Simulation summary

- CsPbIClBr [Pmmm]: PBE+D3 E_mix (ref. CsPbCl₂Br and CsPbI₂Br, both P4/mmm) 11.20 meV atom⁻¹